Simulation summary

AlBaMgPd (space group No. 160) was studied in mBEEF, where its computed bandgap equals 0.00 eV.
A thin film exposing the (010) face of IrTi (thickness ≈ 8 Å, indexed as {110} in the underlying tetragonal cell, Ni substituted for the outermost Ir) was studied in hybrid DFT (HSE06), where its work function Φ equals 4.01 eV.
Ba₂S₂Se₂Si (space group No. 11) was studied in DFT (PBEsol), where its volume per atom equals 27.5 Å^3/atom.
B₂IrPt₂ (space group No. 12) was studied in PET-OMat-S (machine-learned potential), where its wavenumber of the lowest-lying optical phonon at the Brillouin zone centre (negative if imaginary) equals 25.54 1/cm.
A (010) slab of Cu₅PdZn₆ (space group No. 65) (t_film = 11.4 Å) was studied in PET-MAD-S 1.6 (machine-learned potential), where its specific surface energy equals 1.46 J/m^2.
A neutral manganese monovacancy (V_Mn) in MnTa₂ (space group No. 139) (27-atom simulation cell) was studied in DFT (PBEsol), where its density of states N(E) averaged over approximately EF ± 0.4 eV equals 0.523 states/eV per atom.
A freestanding sheet of F₄Nb (space group No. 139) (thickness 1 layer) was studied in rVV10, where its work function Φ equals 5.39 eV.
RbNbS3 (space group Cm) was studied in DFT (r2SCAN), where its computed maximum gap around the Fermi energy equals 1.152 eV and its computed gap between the highest occupied and lowest unoccupied levels equals 1.152 eV.